Q: What does r2SCAN-D4//ωB97X-D3(BJ) give for the gas-phase ion-pair formation e⁻ + Co(CO)2(NO)(NMe3) → Co(CO)2(NMe3)⁺ + NO⁻ + e⁻ (remark: not checked against measurements)?
A: The 0 K thermochemical threshold energy is 8.47 eV.

Task: estimate the r2SCAN molecular dynamics result for the recoil ejection of H2O from the surface of clean amorphous InGaZnO₄ after addition of HCl at 6.0 nm⁻² (kick along the outward normal to the group H2O as a whole, which has 1 O-Ga bond to the surface and whose O lies 1.87 Å below the highest atom, 1.16 nm² cell at 0 K, one trajectory after a recoil of 2.936 eV) (remark: may be off, as the trajectory didn't conserve energy well; a learned potential made the glass).
Answer: backward pull on the H₂O unit 10.3 fs into the trajectory 1.97 eV/Å, backward pull on the H₂O unit 20.8 fs into the trajectory 1.54 eV/Å, backward pull on the H₂O unit 35.8 fs into the trajectory 0.85 eV/Å, backward pull on the H₂O unit 55.3 fs into the trajectory 0.45 eV/Å, backward pull on the H₂O unit 80.8 fs into the trajectory 0.20 eV/Å and backward pull on the H₂O unit 110.8 fs into the trajectory 0.04 eV/Å

Q: What does PBEsol ΔSCF on r2SCAN+rVV10 geometries give for a C atom (in C2H6S; bonded to 3 H and C) of reacted EtSH (bonded to the surface, from which H2S came loose) on zinc-blende ZnS(110), with one H2S for each top Zn, a third of them split into SH and H (coverage 0.82 per nm²) (remark: its lab check passed, but had no case like this; the surface is metastable, as it has a lower form; other products may be lower)?
A: The C 1s core ionization energy (relative to the vacuum level of the surface with no adsorbate, calibrated using one experimental peak) is 290.04 eV.

Q: What does r2SCAN ΔSCF give for a Zn atom (neighbours O at 1.90, 1.91 and 2.00 Å; nearest metal Zn at 3.03 Å; 2.76 Å from the defect) at an O vacancy (charge +2; the missing O was bonded to 3 In and 1 Zn; nearest metals In at 2.3 Å, In at 2.4 Å, In at 2.7 Å, Zn at 2.8 Å and Zn at 3.2 Å) in indium zinc oxide (amorphous, 1 In per 5 Zn) (remark: not checked against measurements; a learned potential made the glass; without the cell's charged background, about 0.2 eV higher per unit of positive charge)?
A: The core-electron binding energy shift ΔCEBE of Zn 2p from the Zn mean in the defect-free film is 0.95 eV.

Q: What does harmonic transition-state theory on optB88-vdW//rev-vdW-DF2 give for the reaction Ir(CH2CHCHCH2)(Cp)* → Ir(Cp)* + CH2CHCHCH2* on Ir(111) precovered with 5.6 NH per nm² (1.61 nm² cell) (remark: the same calculation in rev-vdW-DF2 missed its lab check on clean surfaces' barriers; the layer has a lower arrangement that the search missed; counts from the reactant's rearranged layer; the top may be too high, as its layer is in a higher form than the reactant's; the search may have missed a lower arrangement of the layer; DFT didn't follow the whole path; may be too fast, as any rise to the separated fragments isn't counted)?
A: The log10 of the reactive uptake coefficient at 300 °C, excluding site blocking by the layer is -14.8.

Task: estimate the r2SCAN meta-GGA result for platinum dialuminide (PtAl₂) in Fm3̄m, #225 (fluorite-type structure, in shear on (111) along [1-10], other stresses relaxed).
Answer: ρv² of the slowest elastic wave under 7% shear strain 15.9 GPa and ρv² of the slowest elastic wave under 8.8% shear strain 9.5 GPa

Task: estimate the r2SCAN+rVV10 result for the band of the C-H stretch of CH bonded to two C and Ru (5 modes per cell) at the reacting site before the step O-H* + O-Ru(C5H5)* → (O)2Ru* + CpH (earlier: RuCp2 binds at O-H and loses Cp as CpH) on a-SiO₂ with 4.1 surface OH sites per nm² (1.5 nm² cell) (remark: one small patch, and a learned potential made the glass).
Answer: ⟨d⟩ of the stretching bonds 1.081 angstrom and bond-projected interatomic force constant in Cartesian coordinates 33.8 eV/Å²

Q: What does HSE06 hybrid DFT give for the S-Zn pair (S_O–Zn_Ga) in β-gallium sesquioxide in C2/m, #12 (in its lowest form at each charge) (remark: its two charges lie on unlike sites or axes; not checked against measurements)?
A: The (+3/+1) charge transition level above the VBM at -1.5% hydrostatic volume change is 1.673 eV, the (+3/+1) charge transition level above the VBM at +1.5% hydrostatic volume change is 1.803 eV, the (+3/+1) charge transition level above the VBM at -2% biaxial strain in the (001) plane is 1.781 eV, the (+3/+1) charge transition level above the VBM at +2% biaxial strain in the (001) plane is 1.637 eV, the (+3/+1) charge transition level above the VBM at -1% strain under uniaxial stress along [100] is 1.766 eV and the (+3/+1) charge transition level above the VBM at +1% strain under uniaxial stress along [100] is 1.706 eV.

Q: What does PBEsol ΔSCF on r2SCAN+rVV10 geometries give for a surface Hf atom (bonded to 6 O; 0.8 Å below the adsorbate-free surface's top heavy atom) beside intact adsorbed AlMe2(OiPr) on clean (001)-oriented monoclinic HfO₂ surface (coverage 0.95 per nm²) (remark: its lab check passed, but had no case like this; the surface is metastable, as it has a lower form; at best metastable, as a reacted form is lower; a bond of the surface opens; less sure for a transition metal in a compound)?
A: The hafnium 4f7/2 core-electron binding energy shift (ΔCEBE) from the same level in the substrate is -0.01 eV.

Q: What does PBEsol ΔSCF on HSE06+D3(BJ) geometries give for an O atom (bonded to 3 Hf at 2.07 to 2.24 Å; 0.0 Å from the defect's centre; 1.5 Å into the amorphous HfO2 from the interface) at an O dangling bond (backed by three Hf) (charge -1; 1.5 Å into the amorphous HfO2 from the interface) in a stack of amorphous HfO2 on monolayer MoS2 (remark: atoms' shifts narrowly missed their lab check; one small model of the interface)?
A: The defect-induced shift in the O 1s binding energy of the same atom is -2.23 eV, the initial-state O 1s binding energy shift relative to the same atom in the defect-free structure is -1.48 eV and the final-state component of the O 1s CLS vs. the same atom in the defect-free cell is -0.75 eV.

Task: estimate the HSE06 on r2SCAN geometries result for a Zn atom (bonded to 3 O; to 4 O without the defect; 2.51 Å from the defect) at an O vacancy holding one H (charge +1; as H on metal; the missing O was bonded to 1 Ga and 2 Zn; nearest metals Ga at 1.9 Å, Zn at 1.9 Å, Zn at 2.5 Å, Ga at 3.3 Å and Zn at 3.4 Å) in amorphous phase of In-Ga-Zn-O with 1:1:2 cation stoichiometry (remark: such values missed their lab check; a learned potential made the glass).
Answer: ⁶⁷Zn quadrupole coupling constant (C_Q) 52.4 MHz

Q: What does optB88-vdW//rev-vdW-DF2 give for the reaction AlH(CH3)2* → AlH(CH3)* + CH3* on Al-terminated RuAl(100) precovered with 3.1 (Cp) per nm² (1.61 nm² cell) (remark: the same calculation in rev-vdW-DF2 missed its lab check on clean surfaces' barriers; an adsorbed state may be short-lived; no saddle, and the path may rise further)?
A: The energy barrier of the proposed pathway from the adsorbed reactant is 0.63 eV.

Q: What does B3LYP-D4/C-PCM give for the second transition state in the aqueous cleavage of the Si-O bond of SiF3-OSi(OH)3 (a cluster model of SiO2) by water (helped by acetic acid) (3 further explicit waters, etchant at 1 mol/L, associative path; at this point: Si-O forms)?
A: The silicon–oxygen separation along the bond to the leaving group is 1.677 angstrom, the imaginary-mode frequency νi (magnitude) is 76 cm^-1, the silicon–oxygen separation along the forming bond is 2.686 angstrom and the angle of the bond being formed to the leaving-group bond is 79 degrees.

Task: estimate the optB88-vdW//rev-vdW-DF2 result for the reaction SiHCl3* → SiCl3* + H* on Si-terminated PtSi(011) (axes b < a < c) precovered with 5.1 F per nm² (1.58 nm² cell) (remark: the same calculation in rev-vdW-DF2 missed its lab check on clean surfaces' barriers).
Answer: activation energy from the adsorbed reactant 0.88 eV and ETS − E(gas-phase reactant) 0.40 eV

Q: What does B3LYP-D4/C-PCM give for the second intermediate in the aqueous cleavage of the Si-Sb bond of SiF3-SbH2 (a cluster model of antimony-doped silicon) by OH⁻ (3 further explicit waters, etchant at 1 mol/L, associative path; at this point: with the bond broken and a new group on the center)?
A: The silicon–antimony separation along the bond to the leaving group is 4.355 angstrom, the new Si–O bond length is 1.576 angstrom and the bond angle between the newly attached and departing groups is 84 degrees.

Q: What does collision-limit rate theory on ωB97M-V//ωB97X-D3(BJ) give for the gas-phase conversion of InCl₃ to In(OOH)Cl₂ via protonolysis by H₂O₂ with release of HCl (remark: this method missed its lab check on rates; no saddle was found, and the real rate may be far lower)?
A: The common logarithm of an upper bound on the second-order rate coefficient in cm³ molecule⁻¹ s⁻¹ at 100 °C in the infinite-pressure limit is -20.7, the common logarithm of an upper bound on the second-order rate coefficient in cm³ molecule⁻¹ s⁻¹ at 200 °C in the infinite-pressure limit is -18.3, the common logarithm of an upper bound on the second-order rate coefficient in cm³ molecule⁻¹ s⁻¹ at 300 °C in the infinite-pressure limit is -16.7 and the common logarithm of an upper bound on the second-order rate coefficient in cm³ molecule⁻¹ s⁻¹ at 400 °C in the infinite-pressure limit is -15.6.

Q: What does TASK give for near-interface N vacancy in Al₂SiO₅/GaN(0001) (0.8 Å into the GaN from interface 2, the N face, (000-1), of GaN against Al2SiO5) (remark: one site in one model; a metastable level in HSE06; includes a wider rearrangement of the stack; the same calculation in HSE06 missed its lab check)?
A: The thermodynamic charge-state transition energy (+3/+2) from the valence band top of GaN is 0.28 eV, the thermodynamic charge-state transition energy (+2/+1) from the valence band top of GaN is 0.16 eV, the thermodynamic charge-state transition energy (+1/0) from the valence band top of GaN is 3.05 eV and the thermodynamic charge-state transition energy (0/-1) from the valence band top of GaN is 3.05 eV.

Task: estimate the HSE06 hybrid DFT result for a near-interface interstitial H atom in the Al₂O₃-on-Al₀.₂₅Ga₀.₇₅N(0001) stack (5.1 Å into the amorphous Al2O3 from interface 1, the Ga face, (0001), of Al0.25Ga0.75N against Al2O3, bonded to 1 O at charge +1, bonded to 2 Al at charge -1) (remark: one site in one model; a metastable level; the H stays a proton, with its electrons on the stack's own atoms; its depth differs with its charge; this method missed its lab check).
Answer: thermodynamic charge-state transition energy (0/-1) from the valence band top of Al₀.₂₅Ga₀.₇₅N 1.50 eV, E_CBM(Al₀.₂₅Ga₀.₇₅N) − ε(0/-1) 2.22 eV, 0/-1 trap level above the valence band edge of amorphous Al₂O₃ 2.12 eV and trap depth below the conduction band of amorphous Al₂O₃, 0/-1 transition 3.31 eV

Task: estimate the HSE06-D3(BJ)//r2SCAN+rVV10 with a CCSD(T) cluster correction result for the etch step (*N)2(*NH)SiF + HF(g) → (*N)(*NH)SiF2 + *NH (HF breaking the Si-N back bond (to *N), with a neighbouring group of the surface as the proton's relay) on β-Si₃N₄(0001) surface with 6.0 OH groups and 6.0 NH groups per nm² (1.50 nm² cell) (remark: not checked against measurements; the surface is metastable, as it has a lower form).
Answer: E_ads of the reactant (negative if bound) -0.51 eV and energy of reaction (infinitely separated reactants to product) 0.28 eV

Task: estimate the r2SCAN meta-GGA result for K diffusing by the vacancy mechanism in dipalladium silicide (Pd₂Si) in P6̄2m, #189 (on Pd's site, paired with a vacancy of Pd, rich limits set by the pure elements or spontaneous vacancies, ignoring other compounds) (remark: this method missed its lab check; diffusion in real samples may be far faster).
Answer: Ea for diffusion, equilibrium cv, Pd-rich 2.31 eV and Ea for diffusion, equilibrium cv, Si-rich 1.27 eV

Task: estimate the TASK result for O interstitial near the amorphous HfO₂/amorphous InGaZn₄O₇ interface (0.1 Å into the amorphous InGaZn4O7 from interface 2, bonded to 2 O at charge +2, bonded to 1 Ga + 1 Hf + 1 Zn at charge -2) (remark: one site in one model; not converged with the cell's size; the same calculation in HSE06 missed its lab check).
Answer: effective Hubbard correlation energy U of the defect at charge -1 -0.86 eV

Q: What does ωB97M-V//r2SCAN+rVV10 give for the ligand transfer F* + SiHCl(CH3)2 → Cl* + SiHF(CH3)2, which hands Cl to a top Sc atom (originally bonded to 5 F) on five-coordinate site of ScF₃(100) (1.62 nm² cell) (remark: not checked against measurements)?
A: The reactant adsorption energy before reaction (negative means binding) is -1.03 eV, the energy of reaction between the separated reactants and the separated products is -0.39 eV, the reaction energy from the separated reactants to the adsorbed products, before desorption is -1.10 eV and the desorption energy of the product molecule is 0.71 eV.

Task: estimate the LAK ΔSCF on r2SCAN geometries result for an O atom (neighbours Ga at 1.92 Å (which has 5 O), Ga at 1.94 Å (3 O), Zn at 2.02 Å (4 O), Zn at 2.08 Å (5 O); 2.94 Å from the defect) at an O vacancy holding two H (charge 0; as two H on metals; the missing O was bonded to 2 Ga and 2 Zn; nearest metals Ga at 2.2 Å, Ga at 2.4 Å, Zn at 2.5 Å, Zn at 2.6 Å and Ga at 3.6 Å) in gallium zinc oxide (amorphous, 2 Ga per 1 Zn) (remark: not checked against measurements; a learned potential made the glass).
Answer: core-electron binding energy shift ΔCEBE of O 1s from the O mean in the defect-free film -0.08 eV

Q: What does r2SCAN meta-GGA give for a Zn atom (bonded to 4 O; 2.98 Å from the defect) at an O vacancy holding two H (charge +2; as one H on metal and a hydroxyl; the missing O was bonded to 2 Ga and 1 Zn; nearest metals Ga at 1.7 Å, Zn at 2.0 Å, Ga at 2.9 Å, Zn at 3.0 Å and Ga at 3.3 Å) in gallium zinc oxide (amorphous, 1 Ga per 5 Zn) (remark: not checked against measurements; a learned potential made the glass; without the cell's charged background, about 0.2 eV higher per unit of positive charge; with the core hole its sign may differ)?
A: The ΔEB(Zn 1s, initial state) with respect to the pristine-film Zn average is 0.59 eV and the Zn 1s binding energy shift in the initial-state approximation, relative to the same atom without the defect is 0.16 eV.